Calculations on a sheet of CdCl2 (R-3m) (3 layers) with r²SCAN+D3(BJ) yield an ionization potential of 8.34 eV.
With DFT (PBE), we obtain for the tetragonal ZrO2(100) surface (film thickness 3.6 Å) an ionization potential of 6.31 eV.
Calculations on the (100) surface of ScTaO4 (I-4m2) (7.8 Å film) with DFT (PBE) yield an ionization potential of 7.08 eV.
Calculations on the Ca2SnO4(100) surface (Pbam) (film thickness 8.6 Å) with DFT (LDA) yield an ionization potential of 5.77 eV.
Calculations on the pyrite-type RuSe2(001) surface (film thickness 8.9 Å) with HSE06@PBE yield an ionization potential of 5.51 eV.
With DFT (r2SCAN), we obtain for a free-standing 2D crystal of CdI2-type PtO2 (2-layer) an ionization potential of 7.26 eV.
Calculations on the In5P3As2(100) surface (Imm2) (film thickness 4.3 Å) with DFT (PBE) yield an ionization potential of 5.27 eV.
With hybrid DFT (HSE06), we obtain for a free-standing 2D crystal of ZrSn3Se8 (P-3m1) (2-layer) an ionization potential of 6.52 eV.
With DFT (r2SCAN), we obtain for the In2GaAsP2(010) surface (Cc) (film thickness 6.2 Å) an ionization potential of 5.46 eV.
With DFT (PBE), we obtain for the SnGe4STe4(010) surface (Cm) (film thickness 8.4 Å) an ionization potential of 4.81 eV.
With DFT (r2SCAN), we obtain for a sheet of CdPb2Br6 an ionization potential of 7.20 eV.
Calculations on a free-standing 2D crystal of Sb4S3Se3 (Pm) (2-layer) with DFT (LDA) yield an ionization potential of 5.16 eV.
With r²SCAN+rVV10, we obtain for a free-standing 2D crystal of BN (Fmm2) (4-layer) an ionization potential of 5.92 eV.
With r²SCAN+rVV10, we obtain for the Mg4PBr5(10-10) surface (P-62m) (film thickness 20.4 Å) an ionization potential of 5.68 eV.
With DFT (PBEsol), we obtain for the Na3Ag2Cl5(010) surface (Immm) (film thickness 11.0 Å) an ionization potential of 5.18 eV.
Calculations on a sheet of MgBrI (P3m1) (1 layer) with HSE06@PBE (remark: doubtful) yield an ionization potential of 6.75 eV.
With HSE06@PBE, we obtain for the Na4H3F(110) surface (P4/mmm) (film thickness 4.7 Å) an ionization potential of 4.98 eV.
With DFT (PBEsol), we obtain for the GeSc2SeTe3(010) surface (Imm2) (film thickness 11.6 Å) an ionization potential of 4.60 eV.
With DFT (r2SCAN), we obtain for the Cd3S2Se(100) surface (Imm2) (film thickness 8.4 Å) an ionization potential of 6.17 eV.
Calculations on the (11-20) surface of InAlCTe (R3m) (7.2 Å film) with DFT (PBEsol) yield an ionization potential of 4.65 eV.
With hybrid DFT (HSE06), we obtain for the (11-20) surface of K2HCl (R-3m) (8.6 Å film) an ionization potential of 4.73 eV.
With DFT (LDA), we obtain for the SnGe3(11-20) surface (P3m1) (H-capped slab of thickness 8.3 Å) an ionization potential of 4.63 eV.
Calculations on the In2CS(11-20) surface (R3m) (film thickness 3.8 Å) with DFT (PBE) yield an ionization potential of 5.19 eV.
With HSE06@PBE, we obtain for the (100) surface of In2AlP2Sb (Imm2) (8.4 Å film) an ionization potential of 5.29 eV.